First-principles data

We ran r²SCAN on Ra3Cl (P6322) and found that its net magnetic moment μ is 0.26 Bohr magnetons per atom.
When Ge2ON2(100) (Cmc21) is calculated with r²SCAN+rVV10, the surface formation energy is 2.15 J/m^2.
When Ca3Cu12MgO16 (Fm-3) is calculated with HSE06, the density ρ is 5.72 g/cm^3 and the energy relative to competing phases is 37 meV atom⁻¹.
We ran r²SCAN on Ho5Pt4(021) (Pnma) and found that its surface formation energy is 1.19 J/m^2.